Simulation summary

r2SCAN meta-GGA predicts that K2PbSe2O8 [R-3m, rhombohedral] has a mean electronic dielectric constant ε∞ of 3.079, a mean long-wavelength refractive index of 1.755 and an extraordinary minus ordinary refractive index of -0.100.
r2SCAN meta-GGA gives Rb3TeF [Pm-3m, cubic] a mean electronic dielectric constant ε∞ of 3.420, a mean long-wavelength refractive index of 1.849 and an extraordinary minus ordinary refractive index of 0.000.
AK13 gives rhombohedral alite (Ca3SiO5) a mean electronic dielectric constant ε∞ of 2.887, a mean long-wavelength refractive index of 1.699 and an extraordinary minus ordinary refractive index of -0.004. Experimentally, it has a refractive index of 1.723 (hatrurite, at 589 nm, in the basal plane) and a size of the birefringence of 0.006 (hatrurite, at 589 nm, approximate value, natural mineral).
r2SCAN meta-GGA predicts that Pb2BO3Br [P321, trigonal] has a mean electronic dielectric constant ε∞ of 3.996, a mean long-wavelength refractive index of 1.999 and an extraordinary minus ordinary refractive index of -0.006.
DFT (PBEsol) predicts that PtHgS2 [P3m1, trigonal] (remark: doubtful) has a mean electronic dielectric constant ε∞ of 15.34 and a mean long-wavelength refractive index of 3.917.
DFT (PBEsol) predicts that Zr3Pt3GeSi2 [Imm2, orthorhombic] has a mean electronic dielectric constant ε∞ of 16.52 and a mean long-wavelength refractive index of 4.064.
r²SCAN+D3(BJ) predicts that K4SeSO6 [P3m1, trigonal] has a mean electronic dielectric constant ε∞ of 2.483, a mean long-wavelength refractive index of 1.576 and an extraordinary minus ordinary refractive index of -0.045.
EV93 gives SrCa3O4 [Pm-3m] (+1% biaxial strain in the (001) plane) a mean electronic dielectric constant ε∞ of 3.657, a mean long-wavelength refractive index of 1.912 and an extraordinary minus ordinary refractive index of 0.005.
DFT (PBEsol) gives alpha-Mg2C3 a mean electronic dielectric constant ε∞ of 5.637 and a mean long-wavelength refractive index of 2.374.
DFT (PBEsol) predicts that RbCsS [P4/nmm, tetragonal] has a mean electronic dielectric constant ε∞ of 3.937, a mean long-wavelength refractive index of 1.984 and an extraordinary minus ordinary refractive index of 0.042.
r2SCAN meta-GGA gives CsRb3Sr2Ca2As4 [Fmm2, orthorhombic] a mean electronic dielectric constant ε∞ of 5.321 and a mean long-wavelength refractive index of 2.307.
DFT (PBEsol) predicts that Al2ZnSnN4 [Pm, monoclinic] (remark: doubtful) has a mean electronic dielectric constant ε∞ of 6.128 and a mean long-wavelength refractive index of 2.475.
DFT-LDA predicts that CsTiO6Br [P312, trigonal] (cell parameters taken from CsTiO6I) (remark: doubtful) has a mean electronic dielectric constant ε∞ of 4.265 and a mean long-wavelength refractive index of 2.065.
r²SCAN+D3(BJ) predicts that MgZn3Se3Te [Amm2, orthorhombic] has a mean electronic dielectric constant ε∞ of 6.153 and a mean long-wavelength refractive index of 2.480.
r2SCAN meta-GGA gives Ga3AlP2As2 [P3m1, trigonal] (under uniaxial strain of +2.4% in the [1-100] direction, other dimensions fixed) (remark: doubtful) a mean electronic dielectric constant ε∞ of 9.650 and a mean long-wavelength refractive index of 3.106.
DFT (PBEsol) gives GaNbO4 [F-43m] (-0.75% uniaxial strain along [110]) a mean electronic dielectric constant ε∞ of 2.460 and a mean long-wavelength refractive index of 1.568.
DFT (PBEsol) gives CuBSSe [Cc, monoclinic] (remark: doubtful) a mean electronic dielectric constant ε∞ of 9.293 and a mean long-wavelength refractive index of 3.049.
DFT (PBEsol) predicts that CdInGaSe2Te2 [C2, monoclinic] (pressure: 2 GPa) (remark: doubtful) has a mean electronic dielectric constant ε∞ of 9.545 and a mean long-wavelength refractive index of 3.090.
SOGGA predicts that zincblende ZnSe [F-43m, cubic] (+3% strain applied along the [001] axis) (remark: doubtful) has a mean electronic dielectric constant ε∞ of 7.471 and a mean long-wavelength refractive index of 2.733. Experiment gives unstrained ZnSe (F-43m) a refractive index of 2.4 (infrared). Experiment gives unstrained ZnSe (zincblende, F-43m) an electronic permittivity of 6.1.
DFT (PBEsol) gives Cs2Na2Mg4As3P [I4mm, tetragonal] (pressure: 4 GPa) (remark: doubtful) a mean electronic dielectric constant ε∞ of 7.644 and a mean long-wavelength refractive index of 2.765.
AK13 gives TlNbO4 [Pnc2, orthorhombic] (cell parameters taken from InNbO4) a mean electronic dielectric constant ε∞ of 5.557 and a mean long-wavelength refractive index of 2.357.
DFT (PBEsol) gives Mg2Zn5O7 [R3m, rhombohedral] (remark: doubtful) a mean electronic dielectric constant ε∞ of 4.484, a directionally averaged lattice thermal conductivity κL at room temperature of 28.61 W/mK, a 300 K lattice thermal conductivity (LTC) transverse to the c axis of 32.17 W/mK, a phonon thermal conductivity along the c-axis at room temperature of 21.47 W/mK, an average κL at room temperature (isotopically pure) of 30.89 W/mK and a mean long-wavelength refractive index of 2.118.
DFT-LDA predicts that CsPbCO3F [P-6m2, hexagonal] has a mean electronic dielectric constant ε∞ of 3.388, a mean long-wavelength refractive index of 1.841 and an extraordinary minus ordinary refractive index of -0.151.
DFT (PBEsol) gives Th2NAsO [P3m1] (+1.5% biaxial strain in the (0001) plane, other dimensions held) (remark: doubtful) a mean electronic dielectric constant ε∞ of 9.885 and a mean long-wavelength refractive index of 3.144.
AM05 gives Mg2AlBiO6 [R3, rhombohedral] a mean electronic dielectric constant ε∞ of 4.588, a mean long-wavelength refractive index of 2.142 and an extraordinary minus ordinary refractive index of 0.041.
DFT (PBEsol) predicts that CsLiZnS2 [C2/c, monoclinic] has a mean electronic dielectric constant ε∞ of 4.739 and a mean long-wavelength refractive index of 2.177.
DFT-LDA predicts that SrSnF6 [P312, trigonal] has a mean electronic dielectric constant ε∞ of 2.041, a mean long-wavelength refractive index of 1.429 and an extraordinary minus ordinary refractive index of 0.023.
r2SCAN meta-GGA predicts that ThTlInF6 [P-6, hexagonal] has a mean electronic dielectric constant ε∞ of 3.336 and a mean long-wavelength refractive index of 1.827.
DFT (PBEsol) gives Sn3GeSe4 [Cm, monoclinic] (pressure: 0.5 GPa) (remark: doubtful) a mean electronic dielectric constant ε∞ of 12.21 and a mean long-wavelength refractive index of 3.494.
r2SCAN meta-GGA gives NaAlSe2 [I4/mcm] a mean electronic dielectric constant ε∞ of 4.982, a mean long-wavelength refractive index of 2.232 and an extraordinary minus ordinary refractive index of 0.189.
DFT (PBEsol) predicts that HgBiOSe [C2, monoclinic] (remark: doubtful: differences from other cells or methods may come from unequal k-meshes, smearings or other settings) has a mean electronic dielectric constant ε∞ of 12.26.
DFT (PBEsol) gives Ba2ZrTiN4 [P4mm] (remark: doubtful: two programs disagree under PBEsol) a mean electronic dielectric constant ε∞ of 8.613 and a mean long-wavelength refractive index of 2.935.